Compound	System	Theory	Remark	Log10 of the uptake rate on Mo(110) over that on hydroxylated cristobalite (250 °C)	Log10 of the uptake rate on Mo(110) over that on hydroxylated cristobalite (400 °C)	Log10 of the uptake rate on Mo(110) over that on hydroxylated cristobalite (550 °C)
bare Mo(110) versus α-cristobalite SiO2(101) with 4.9 single silanols per nm²	initial uptake of MoO2Cl2 after the inhibitor (dimethylamino)trimethylsilane (100 Pa; a full layer wherever it stays), precursor pressure of 10 Pa	transition-state theory on rev-vdW-DF2//r2SCAN+rVV10 (no better than guessing on published processes)	this method missed its lab check on sticking probabilities; first steps on ideal surfaces, not a film's selectivity; this approach missed its lab check on selectivity; uptake on Mo(110) may be too high; uptake on hydroxylated cristobalite may be too high	13.3	11.7	10.6